DFT results

SevenNet-l3i5 (machine-learned potential) predicts that Zn4Mg3S3Se4 (Imm2) ((001) biaxial strain, ε_∥ = -4.5%, ε_⊥ = 0) has an elastic strain energy of 39.64 meV atom⁻¹ and an average in-plane stress (tensile positive) of -6.647 GPa.

PBE gives Ga2Pd4Co (Pnma) a maximum local spin moment of 1.500 Bohr magnetons.